Computed values

Crystal  Method  Remark  log10 of an upper bound on the high-pressure rate constant in s⁻¹ at 200 °C  log10 of an upper bound on the high-pressure rate constant in s⁻¹ at 300 °C  log10 of an upper bound on the high-pressure rate constant in s⁻¹ at 400 °C
the gas-phase reaction Sc(EtCp)3 → Sc(EtCp)2 + EtCp  a collision-limit estimate on ωB97M(2)//PBE0-D3(BJ)  not checked against measurements  -13.5  -7.4  -3.2
the gas-phase reaction Hf(NMe2)2(OiPr)2 → Hf(NMe2)(OiPr)2 + NMe2  a collision-limit estimate on ωB97M(2)//PBE0-D3(BJ)  not checked against measurements  -22.7  -15.4  -10.2
the gas-phase reaction [In(NCO)3]2 → 2 In(NCO)3  a collision-limit estimate on CCSD(T)//PBE0-D3(BJ)  not checked against measurements  -1.2  2.2  4.7
gas-phase reaction Al(CH2Ph)Cl2 → AlCl2 + CH2Ph  a collision-limit estimate on CCSD(T)//PBE0-D3(BJ)  not checked against measurements  -13.2  -7.5  -3.5